Calculated properties

## monoclinic HfN3NbZr (C2), Sc_Zr defect, 1 of 5 replaced
DFT-PBE results
density of states within about 0.4 eV of the Fermi level: 0.353 states/eV per atom

## orthorhombic Nb2Si8TaZr (C222), neutral V_Si defect (next to 3 Nb, 9 Si and 2 Zr), 36-atom host supercell
r2SCAN+rVV10 results
density of states within about 0.4 eV of the Fermi level: 0.299 states/eV per atom

## monoclinic C2MoN2Ti6W (C2)
PBE+rVV10L results
density of states within about 0.4 eV of the Fermi level: 0.530 states/eV per atom

## TaMoS2Te2 (P-6m2), Sb substituting for Ta, 1 in 4
PBE+D3(BJ) results
density of states within about 0.4 eV of the Fermi level: 0.340 states/eV per atom

## hexagonal MoS4Ti (P-6m2), N_S defect (next to 3 Ti), 1 of 16 replaced
GFN1-xTB (tight binding) results
remark: doubtful: it relaxed to a cell whose proportions differ from the given one's by over 8%
density of states within about 0.4 eV of the Fermi level: 0.330 states/eV per atom

## tetragonal CuGa3La (I4mm), neutral V_La defect, 25-atom host supercell
DFT-PBEsol results
density of states within about 0.4 eV of the Fermi level: 0.381 states/eV per atom

## TaNb5Fe7 (R3m)
DFT-PBE results
density of states within about 0.4 eV of the Fermi level: 1.102 states/eV per atom
spin polarisation near the Fermi level: -5.45 %
largest spin moment on one atom: 1.414 μB

## TaSi3C4 (P3m1)
GFN1-xTB (tight binding) results
density of states within about 0.4 eV of the Fermi level: 0.309 states/eV per atom

## orthorhombic O12Re3W (Pmm2), N_O defect (site 1 of 12), with 8.33% nitrogen
rev-vdW-DF2 results
remark: doubtful: the average over energy may be far from the value at the Fermi level itself, and can even change the other way
density of states within about 0.4 eV of the Fermi level: 0.290 states/eV per atom

## stage-1 C6Li, B_C defect, with 8.33% boron
DFT-PBEsol results
density of states within about 0.4 eV of the Fermi level: 0.114 states/eV per atom

## damiaoite (In2Pt), Zn_In defect, 1 of 16 replaced
DFT-r2SCAN results
density of states within about 0.4 eV of the Fermi level: 0.395 states/eV per atom

## tetragonal BaIr2P2 (I4/mmm), Se_P defect, 1 of 10 replaced
DFT-PBEsol results
density of states within about 0.4 eV of the Fermi level: 0.416 states/eV per atom

## hexagonal CuPPd (P-62m), S_P defect (9-fold site), with 11.1% sulfur
DFT-PBE results
density of states within about 0.4 eV of the Fermi level: 0.419 states/eV per atom

## triclinic Si4TaTi (P-1), Ni_Si defect (next to 4 Si, 3 Ta and 1 Ti), 1 of 24 replaced
DFT-r2SCAN results
density of states within about 0.4 eV of the Fermi level: 0.303 states/eV per atom

## trigonal C4GeSi3Sn2 (P3m1)
DFT-PBE results
density of states within about 0.4 eV of the Fermi level: 0.181 states/eV per atom

## pyrite-type PtSb2 (Pa-3)
r2SCAN+rVV10 results
density of states within about 0.4 eV of the Fermi level: 0.137 states/eV per atom

## orthorhombic N2TaW (Pmm2)
r2SCAN+SOC results
density of states within about 0.4 eV of the Fermi level: 0.364 states/eV per atom

## orthorhombic NbSi8Ti2V (Pmm2), Ge_Si defect (site 1 of 8), with 12.5% germanium
RPBE results
density of states within about 0.4 eV of the Fermi level: 0.449 states/eV per atom

## hexagonal CTa (P63mc)
DFT-PBEsol results
density of states within about 0.4 eV of the Fermi level: 0.359 states/eV per atom

## TiWAl6 (P4/mmm), neutral Ti-on-W antisite, 32-atom cell
revPBE results
density of states within about 0.4 eV of the Fermi level: 0.331 states/eV per atom

## trigonal C3NbTa2 (P-3m1), neutral V_Nb defect, 24-atom host supercell
DFT (LDA) results
density of states within about 0.4 eV of the Fermi level: 0.278 states/eV per atom

## tetragonal ordered Hf0.5Zr0.5N (P4/mmm), Mo_Hf defect, 1 of 8 replaced
DFT-PBE results
density of states within about 0.4 eV of the Fermi level: 0.309 states/eV per atom

## Pt2AuAg (P2/m), Ga substituting for Au, 25% Ga
LAK results
density of states within about 0.4 eV of the Fermi level: 0.424 states/eV per atom

## monoclinic C2Hf5N3 (C2/m)
DFT-PBE results
density of states within about 0.4 eV of the Fermi level: 0.243 states/eV per atom